crystal & system & functional & remark & result \\
\hline
initially clean diamond(100)-(2×1) with symmetric dimers after adsorption of 4.0 Cl atoms per nm² & lateral cell area of 1.01 nm² & r2SCAN+rVV10 & r2SCAN+rVV10's magnetism here may be an artefact & mean Bader charge before the modification (surface C bonded to 1 Cl of the added atoms) -0.04 e; mean Bader charge after the modification (surface C bonded to 1 Cl of the added atoms) 0.15 e; mean length of the intact back bonds to C before the modification (surface C bonded to 1 Cl of the added atoms) 1.469 Å; mean length of the intact back bonds to C after the modification (surface C bonded to 1 Cl of the added atoms) 1.571 Å \\
reactant complex of the gas-phase protolysis Pt(CH3)CpF2 + HF → PtCpF3 + CH4 & singlet state & ωB97M-V//ωB97X-D3(BJ) & not checked against measurements & enthalpy at 298 K relative to the separated reactants -66.5 kJ/mol \\
β-phase Si₃N₄(0001) with mixed surface termination, 6.0 NH₂ plus 6.0 NH per nm² & etch step (*N)2SiF2 + HF(g) → (*N)SiF3 + *NH (HF breaking the Si-N back bond; once the site has reacted with 1 HF; the site also has a dative bond to *NH2), lateral cell area of 1.50 nm² & HSE06-D3(BJ)//r2SCAN+rVV10 & not checked against measurements & adsorption energy before reaction (negative if bound) -0.83 eV; reaction energy (from the separated reactants to the product) -0.81 eV \\
MoS₂ & Mo primary knock-on atom (PKA), 2H, bonded to 6 S, 150-atom periodic cell, 0 K, lattice optimised with r2SCAN+rVV10, four-index PKA direction [0.69 0.31 -1 -0.51], 31° from the closest bond, path 1.2 Å from the S atom lying 2.1 Å ahead, E_R = 22.6 eV (single run) & r2SCAN molecular dynamics & - & kinetic energy of the struck atom (at 6.38 fs) 20.18 eV; kinetic energy of the struck atom (at 9.98 fs) 16.97 eV; kinetic energy of the struck atom (at 13.95 fs) 12.95 eV; kinetic energy of the struck atom (at 20.81 fs) 8.23 eV; kinetic energy of the struck atom (at 30.35 fs) 6.07 eV; kinetic energy of the struck atom (at 46.3 fs) 5.10 eV \\
TeO₂ (amorphous) & reaction Te-O + NH3 → Te-NH2 + H-O of one molecule with one Te-O bond, single site chosen for a low-energy product: bond length 2.12 Å, Te under attack with 4 O neighbors, departing O with 2 Te neighbors and a bond angle of 141° & PBE0-D3(BJ) on r2SCAN+rVV10 geometries & a learned potential made the glass; the highest of 2 saddles & calculated gap of the cell at Γ (at the transition state) 4.39 eV \\
additional vanadium atom in the amorphous Ru₃₇Ta₃₇N₂₆ matrix & optimized from starting points in the largest free-volume pockets, avg. over sites & r²SCAN & a learned potential made the glass & Bader charge of V (at rest) 1.31 e; Bader volume of V (at rest) 9.2 Å³; magnetic moment of V (at rest) 0.6 μB; distance from V to its nearest atom (at rest) 1.97 Å \\
H interstitial in amorphous In-Sn-O (In:Sn = 5:1) & avg. over sites & HSE06 & a learned potential made the glass; not checked against measurements; some of its traps are shallow in r2SCAN, and may ionise in a larger cell & energy as a hydroxyl beside two trapped electrons less that as a hydride (charge -1) -0.59 eV \\
GeS₂ (amorphous) & one Cl2 molecule, at the bottleneck of one simulation cell, centered 1.77 Å from the nearest atom of the unperturbed glass, shortest guest–host contact Cl···S 3.04 Å & PBE0-D3(BJ) on r2SCAN+rVV10 geometries & not checked against measurements; a learned potential made the glass; for the intact gas, which may also react with the glass; the gas reacts beyond the saddle; the barrier is only a lower bound for its path & barrier to permeation (highest point of the easiest path through the glass, relative to the free gas) 0.32 eV; barrier to diffusion (highest point of the easiest path through the glass, relative to the lowest site) 0.72 eV \\
shorted thin-film capacitor of wurtzite-structured GaN(0001) with V-terminated VN(111) as top and bottom electrodes & 8 cation planes thick, rock-salt VN strained to fit the film, single domain, planes counted from the interface that the polarization points away from & r2SCAN+rVV10 & not checked against measurements; an interface reacted & mean cation Bader charge in cation plane 1 1.15 e; mean cation Bader charge in cation plane 2 1.60 e; mean cation Bader charge in cation plane 3 1.62 e; mean cation Bader charge in cation plane 4 1.62 e; mean cation Bader charge in cation plane 5 1.62 e; mean cation Bader charge in cation plane 6 1.62 e \\
the reaction CH3OH* → CH2OH* + H* on Ru(0001) precovered with 1.9 (MeCp) per nm² & 1.59 nm² cell & rev-vdW-DF2 & this method missed its lab check on clean surfaces' barriers & activation barrier from the adsorbed reactant 0.63 eV; reverse activation barrier from the separately adsorbed products 1.02 eV \\
4H-SiC & F–Sc complex (F_{C}–Sc_{Si}), 4H polytype, charge -1, spin 1/2, on the hexagonal site of Si and the quasi-cubic site of C, about Cs symmetry, nucleus: Si with 4 C at 1.84 to 1.89 Å, 5.16 Å from the atom with the most spin, mean of 2 alike & PBEsol on HSE06 geometries & the isotropic part lacks core polarization & isotropic ²⁹Si hyperfine coupling a -8.02 MHz; axial ²⁹Si hyperfine coupling b (A∥ = a + 2b) -0.86 MHz \\
a-Ga-Zn-O (cation ratio Ga:Zn = 1:1) & O atom (bonded to 1 Ga and 2 Zn; to 1 Ga and 3 Zn without the defect; 3.24 Å from the defect) at an O vacancy (charge +2; the missing O was bonded to 2 Ga and 1 Zn; nearest metals Zn at 2.5 Å, Ga at 2.9 Å, Ga at 2.9 Å, Zn at 2.9 Å and Ga at 3.1 Å) & HSE06 on r2SCAN geometries & such values missed their lab check; a learned potential made the glass; includes a lasting rearrangement of the glass & quadrupole coupling C_Q of ¹⁷O 4.69 MHz \\